BiTeI (P63mc), 2D form, 2L
functional: PBEsol+D3
remark: doubtful
ionization energy: 5.0 eV

(11-20)-oriented AlYO3 surface (R-3c), slab thickness = 5.3 Å
functional: r2SCAN
ionization energy: 6.6 eV

AlP, 2D form
functional: revPBE+D3(BJ)
ionization energy: 5.3 eV

(11-20)-oriented anti-CdCl2-type Cs2O surface, slab thickness = 4.1 Å
functional: HSEsol
ionization energy: 2.6 eV